Q: What does r²SCAN give for NaCu2CmF8 in I422?
A: The effective density of valence states at 300 K is 6.7e+20 per cm³, the distance to the next valence band of its spin is 0.10 eV and the distance to the valence top of the other spin is 0.52 eV.

Task: estimate the r2SCAN+U+rVV10 result for Cl8 Mn1 Rb1 Sn2 in P-1.
Answer: effective density of valence states at 300 K 4.3e+19 per cm³, distance to the next valence band of its spin 0.28 eV and distance to the valence top of the other spin 0.01 eV

Task: estimate the r2SCAN+rVV10 result for Ba2NpS6 in P42/nmc.
Answer: effective density of valence states at 300 K 4.2e+19 per cm³, distance to the next valence band of its spin 0.00 eV and distance to the valence top of the other spin 0.26 eV

Q: What does r²SCAN give for Cs3 F6 Gd1 in I4/m?
A: The effective density of valence states at 300 K is 2.7e+21 per cm³, the distance to the next valence band of its spin is 0.00 eV and the distance to the valence top of the other spin is 0.79 eV.

Q: What does r2SCAN+rVV10 give for CsRbNbCl6 in P-31c?
A: The effective density of valence states at 300 K is 1.8e+20 per cm³, the distance to the next valence band of its spin is 0.00 eV and the distance to the valence top of the other spin is 2.47 eV.

Q: What does r2SCAN+rVV10 give for C3H10CuO8 in P-1?
A: The effective density of valence states at 300 K is 5.1e+20 per cm³, the distance to the next valence band of its spin is 0.22 eV and the distance to the valence top of the other spin is 0.28 eV.

Task: estimate the r2SCAN+U result for F6 Mn3 O1 in P1.
Answer: effective density of valence states at 300 K 2.3e+20 per cm³, distance to the next valence band of its spin 0.21 eV and distance to the valence top of the other spin 1.94 eV

Q: What does r2SCAN+rVV10 give for C12H10Eu2O16 in P-1?
A: The effective density of valence states at 300 K is 2.2e+20 per cm³, the distance to the next valence band of its spin is 0.05 eV and the distance to the valence top of the other spin is 0.07 eV.

Task: estimate the r2SCAN+U result for Ac2 Co1 Ni1 O6 in R-3.
Answer: effective density of valence states at 300 K 1.3e+20 per cm³, distance to the next valence band of its spin 0.00 eV and distance to the valence top of the other spin 0.38 eV

Task: estimate the r2SCAN+rVV10 result for C7H12ClCuN5O6 in P-1.
Answer: effective density of valence states at 300 K 1.1e+21 per cm³, distance to the next valence band of its spin 0.00 eV and distance to the valence top of the other spin 0.22 eV

Task: estimate the r2SCAN+U+rVV10 result for Cl6 Cs1 Mn1 Sr1 in C2.
Answer: effective density of valence states at 300 K 1e+21 per cm³, distance to the next valence band of its spin 0.50 eV and distance to the valence top of the other spin 0.54 eV

Task: estimate the r2SCAN+rVV10 result for GaNb4Te8 in R3m.
Answer: effective density of valence states at 300 K 2.2e+20 per cm³, distance to the next valence band of its spin 0.17 eV and distance to the valence top of the other spin 0.12 eV

Task: estimate the r2SCAN+rVV10 result for Rb2CeU2Se6 in C2/m.
Answer: effective density of valence states at 300 K 3.8e+20 per cm³, distance to the next valence band of its spin 0.03 eV and distance to the valence top of the other spin 1.82 eV

Q: What does r²SCAN give for Ag1 F8 Sr1 Zn2 in I-4?
A: The effective density of valence states at 300 K is 7.8e+20 per cm³, the distance to the next valence band of its spin is 0.07 eV and the distance to the valence top of the other spin is 0.22 eV.

Task: estimate the r2SCAN+U+rVV10 result for Br8 Co2 Cs1 Pd1 in R-3.
Answer: effective density of valence states at 300 K 4.1e+19 per cm³, distance to the next valence band of its spin 0.36 eV and distance to the valence top of the other spin 0.41 eV

Q: What does r²SCAN give for Ag3 F6 Pd1 in P2_1/c?
A: The effective density of valence states at 300 K is 3.5e+19 per cm³, the distance to the next valence band of its spin is 0.25 eV and the distance to the valence top of the other spin is 0.66 eV.

Q: What does r2SCAN+rVV10 give for C14H38N8NiO12 in P-1?
A: The effective density of valence states at 300 K is 5.1e+20 per cm³, the distance to the next valence band of its spin is 0.88 eV and the distance to the valence top of the other spin is 1.04 eV.

Q: What does r²SCAN give for Ba2 Gd1 O6 Pa1 in C2/m?
A: The effective density of valence states at 300 K is 8.2e+19 per cm³, the distance to the next valence band of its spin is 0.01 eV and the distance to the valence top of the other spin is 0.27 eV.

Q: What does r2SCAN+U give for Cd1 F6 Li2 Ni1 in R3?
A: The effective density of valence states at 300 K is 2.5e+21 per cm³, the distance to the next valence band of its spin is 0.00 eV and the distance to the valence top of the other spin is 0.06 eV.

Task: estimate the r2SCAN+U result for YBi2MnO6 in P1.
Answer: effective density of valence states at 300 K 6.9e+19 per cm³, distance to the next valence band of its spin 0.27 eV and distance to the valence top of the other spin 0.50 eV

Task: estimate the r2SCAN+U result for Bi1 Cr2 O8 Y1 in F222.
Answer: effective density of valence states at 300 K 7.2e+19 per cm³, distance to the next valence band of its spin 0.43 eV and distance to the valence top of the other spin 1.89 eV

Q: What does r²SCAN give for Gd4 O7 Se3 Si2 in I4_1/amd?
A: The effective density of valence states at 300 K is 1.2e+19 per cm³, the distance to the next valence band of its spin is 0.22 eV and the distance to the valence top of the other spin is 0.07 eV.

Q: What does r²SCAN give for Ca1 Ge2 Nb1 O7 in C2?
A: The effective density of valence states at 300 K is 9.3e+20 per cm³.

Task: estimate the r²SCAN result for Cl4 Eu1 Nd3 O4 in Pmm2.
Answer: effective density of valence states at 300 K 2.3e+20 per cm³, distance to the next valence band of its spin 0.00 eV and distance to the valence top of the other spin 0.36 eV

Q: What does r²SCAN give for NaEuTi2O6 in Pmn21?
A: The effective density of valence states at 300 K is 2.8e+20 per cm³, the distance to the next valence band of its spin is 0.00 eV and the distance to the valence top of the other spin is 0.22 eV.

Task: estimate the r2SCAN+rVV10 result for Tl9GdTe6 in I4/m.
Answer: effective density of valence states at 300 K 4.2e+18 per cm³, distance to the next valence band of its spin 0.60 eV and distance to the valence top of the other spin 0.02 eV

Task: estimate the r2SCAN+U result for cubic spinel CoFe2O4.
Answer: effective density of valence states at 300 K 8.9e+19 per cm³, distance to the next valence band of its spin 0.00 eV and distance to the valence top of the other spin 0.84 eV

Q: What does r2SCAN+U give for MgV4O4(PO4)4 in P-1?
A: The effective density of valence states at 300 K is 1.1e+21 per cm³, the distance to the next valence band of its spin is 0.04 eV and the distance to the valence top of the other spin is 0.81 eV.

Q: What does r²SCAN give for Am1 O8 P2 Ra1 in C2/c?
A: The effective density of valence states at 300 K is 6.9e+20 per cm³, the distance to the next valence band of its spin is 0.00 eV and the distance to the valence top of the other spin is 0.46 eV.

Q: What does r2SCAN+U give for Ce1 Cl8 Na2 Np1 in P-1?
A: The effective density of valence states at 300 K is 8.7e+20 per cm³, the distance to the next valence band of its spin is 0.12 eV and the distance to the valence top of the other spin is 2.53 eV.

Task: estimate the r2SCAN+U result for O2 V1 in P2_1/c.
Answer: effective density of valence states at 300 K 4.2e+19 per cm³, distance to the next valence band of its spin 0.11 eV and distance to the valence top of the other spin 1.95 eV

Task: estimate the r2SCAN+U+rVV10 result for CsPbVBr6 in C2.
Answer: effective density of valence states at 300 K 1.5e+20 per cm³, distance to the next valence band of its spin 0.35 eV and distance to the valence top of the other spin 0.38 eV